Crystal, System, Method, Remark, Result
"Al(110) slab, initially bare, with Cl surface coverage of 17.8 atoms per square nanometre", "reaction Cl(g) → Cl(surface), 0.90 nm² slab cell", rev-vdW-DF2//r²SCAN+rVV10, "r2SCAN+rVV10 missed its lab check; a rebuilt layer, which a real surface needn't reach", ΔEr averaged over coverage from 0 to this value -3.62 eV
gas-phase reaction Al(CH3)3 + B(OH)(OSiH3)2 → Al(OB(OSiH3)2)(CH3)2 + CH4, second reactant: a molecular model of boron's hydroxyl; surface modeled: silica, ωB97M-V//ωB97X-D3(BJ), not checked against measurements, activation enthalpy at 298 K relative to the separated reactants on the singlet surface -13.1 kJ/mol
"polar orthorhombic Pca21 phase of HfO2 in which lanthanum replaces 6.25% of the cations, filling consecutive cation planes normal to c one at a time, and 1.56% of the oxygen atoms are removed for charge balance", "stress-free conditions, Hf30La2O63 computational cell, 32 formula units reversing polarization by the lowest-barrier unconstrained path located", r²SCAN+rVV10, not checked against measurements, ferroelectric switching energy barrier 50.5 meV per formula unit
the aqueous cleavage of the In-O bond of In(OH)2(H2O)-OIn(OH)2(H2O) (a cluster model of In2O3) by H3PO4, "3 further explicit waters, etchant at 1 mol/L, an alternative to the lowest path found, a path on which the metal first binds the new group", r²SCAN-D4/SMD//B3LYP-D4, "this method missed its lab check; the metal has fewer neighbors than in many solids, so may react far more easily than its film; the metal may hold too few waters; ωB97M-V's barriers on metals are below measured ones; forms with a further bridge, which can be much lower, were left out", Gibbs free energy of activation ΔG‡ at 25 °C for the greatest climb from the reactants or any previously reached minimum 39.3 kJ/mol